Task: estimate the DFT-PBEsol result for Ge1 Mg1 S4 Zn1 (space group I-4) (+1.2% uniaxial deformation along [110]).
Answer: lowest optical phonon at the zone centre (negative if imaginary) 101.3 cm⁻¹, mean electronic relative permittivity 5.797 and long-wavelength refractive index (mean over directions) 2.408

Task: estimate the DFT (LDA) result for Ca2 Cl5 Rb1 (space group Immm) ([010]–[100] shear strain: +1.2%).
Answer: lowest optical phonon at the zone centre (negative if imaginary) 53.76 cm⁻¹

Q: What does hybrid DFT (HSE06) give for Br1 Gd1 O1 (space group P4/nmm)?
A: The lowest optical phonon at the zone centre (negative if imaginary) is -182.8 cm⁻¹.

Q: What does DFT-PBEsol give for Ag1 Na2 Rb1 S1 Se1 (space group Imm2)?
A: The lowest optical phonon at the zone centre (negative if imaginary) is -74.64 cm⁻¹.